crystal & symmetry & case & method & remark & smallest-magnitude principal value of the ¹⁴N hyperfine tensor [MHz] & intermediate-magnitude principal value of the ¹⁴N hyperfine tensor [MHz] & ¹⁴N HFC tensor principal value of greatest magnitude [MHz] & core-polarization contribution to the ¹⁴N isotropic hyperfine coupling constant [MHz] \\
\hline
wurtzite AlN & P63mc & Zn on Al's site next to a vacancy of Al, charge 0, spin 1, about Cs symmetry, nucleus: N with 3 Al at 1.88 to 1.90 Å, 3.55 Å from the atom with the most spin, mean of 2 alike & HSE06 & the ground state is unsure; may be spin-contaminated & -5.82 & -6.05 & 50.6 & -18.7 \\